## 2D heterostructure Mg(OH)₂/WSi₂N₄
r2SCAN+rVV10 results
interface binding energy: 16.0 meV/Å^2
van der Waals gap: 2.36 Å
interface dipole Δ: 0.0263 eV

## P6/mmm TaB₂(0001)/P2₁/c MoO₂(10-1) junction
r2SCAN+rVV10 results
interface separation energy: 3.54 J m⁻²
shortest interfacial contact distance: 1.92 Å
work function difference (TaB₂ minus MoO₂): 0.104 eV

## P-3m1 HfS2(0001) on Pnma CuSbS2(001), fit 2
r2SCAN+rVV10 with HSE06 band edges results
VBM of HfS₂ relative to CuSbS₂: -0.844 eV
CBM of HfS₂ relative to CuSbS₂: -0.637 eV

## Pm-3m BaSnO₃(100)/Pm-3m KTaO₃(100) junction
r2SCAN+rVV10 results
interface separation energy: 1.17 J m⁻²
shortest interfacial contact distance: 2.11 Å
interface dipole Δ: 2.43 eV

## tetragonal CoYC (space group P4₂/mmc)
DFT (r2SCAN) results
work of adhesion at the interface with Al(111) calculated with the r2SCAN functional: 2.49 J m⁻²
wetting ratio with the aluminum (111) surface calculated using the r²SCAN meta-GGA: 1.318

## P4/mbm RbAlF₄(111)/Fd-3m C(100) junction, lattice match 2
r2SCAN+rVV10 results
interface separation energy: 0.333 J m⁻²
shortest interfacial contact distance: 2.58 Å
interface dipole Δ: -0.421 eV

## Fd-3m ZnGa₂O₄(110) grown on Pmc2₁ ScAlN₂(010) [wurtzite (10-10)]
r2SCAN+rVV10 with HSE06 band edges results
VBM of ZnGa₂O₄ relative to ScAlN₂: -1.81 eV
CBM of ZnGa₂O₄ relative to ScAlN₂: -1.60 eV

## Pnma Mg₂SiO₄(010)/Ia-3 Sc₂O₃(100) junction
r2SCAN+rVV10 results
interface separation energy: 2.39 J m⁻²
shortest interfacial contact distance: 1.93 Å
interface dipole Δ: 0.563 eV

## I41/amd YPO4(100) on P63/mmc GaS(0001)
r2SCAN+rVV10 results
interface separation energy: 0.349 J m⁻²
shortest interfacial contact distance: 2.97 Å
interface dipole Δ: 0.307 eV

## Fm-3m TbTe(100) on Fddd RuAl2(111)
r2SCAN+rVV10 with HSE06 band edges results
remark: this method failed a lab check: a barrier's change between two metals on one substrate; 4f levels left out
Schottky barrier to the conduction band: 0.851 eV
Schottky barrier to the valence band: -0.258 eV

## PtRu deposited on a-HfO₂
DFT (r2SCAN) results
remark: a learned potential made the glass
Φ_m,vac (separated metal slab): 4.99 eV
unrelaxed work of adhesion: 1.78 J m⁻²

## Cmcm ZrSi2(010) on P4/nmm BaZrN2(001)
r2SCAN+rVV10 with HSE06 band edges results
remark: this method failed a lab check: a barrier's change between two metals on one substrate
Schottky barrier to the conduction band: 0.883 eV
Schottky barrier to the valence band: 1.10 eV

## 2D heterostructure CdCl₂/SnSb₂Te₄
r2SCAN+rVV10 with HSE06 band edges results
CBM of CdCl₂ relative to SnSb₂Te₄: 0.872 eV

## R-3m RbSmSe₂(10-14)/Cmc2₁ Si₂N₂O(010) junction
r2SCAN+rVV10 results
interface separation energy: 1.73 J m⁻²
shortest interfacial contact distance: 2.32 Å
interface dipole Δ: -2.01 eV

## (105) tetragonal Ni₂PrGe₂ surface (space group I4/mmm), ISPIN = 1
DFT (r2SCAN) results
E_surf: 1.3 J m⁻²

## Pmmn CuTe(001)/P4₁2₁2 SiO₂(101) junction
r2SCAN+rVV10 results
shortest interfacial contact distance: 2.01 Å
interface dipole Δ: -2.77 eV